Calculated properties

GdY5 intermetallic [Amm2], (010) surface, 3.6 Å thin film; DFT (r2SCAN); work function: 2.76 eV
scandium aluminum indium nitride Sc3AlInN5 [Imm2]; DFT (LDA) (remark: doubtful: it includes the strain energy of another functional's geometry); energy of mixing from Sc3In2N5 and Sc3Al2N5 in the Immm structure: 36.20 meV/atom
Sb2STe2 [R3m], 2D slab, 1L; DFT (LDA) (remark: doubtful); electron affinity: 5.14 eV
AgCu4Al5 [Cm], (010) surface, 4.1 Å film; SevenNet-0 (machine-learned potential); surface energy: 0.94 J/m2